Computed values

With DFT-PBE, we obtain for ordered Ga0.5Al0.5P (space group #160) (biaxially strained by +2% in the (11-20) plane) a mean atomic volume of 21.5 Å3/atom.